Calculated properties

tetragonal Fe$_{4}$Co$_{3}$Mn intermetallic (I4/mmm, #139) by MACE-MPA-0 (machine-learned potential) => compression modulus 180 GPa
In3Ga2BAs6 (P3m1) by PET-OMAD-S (machine-learned potential) => compression modulus 61 GPa